Calculated properties

Mg segregant at the Σ3 (111)[1-10] STGB in bcc W, one solute atom per 0.70 nm²; RPBE (remark: the same calculation in r2SCAN missed its lab check); min E_seg vs. substitutional solute in bulk W (E_seg < 0: segregation favored) -0.67 eV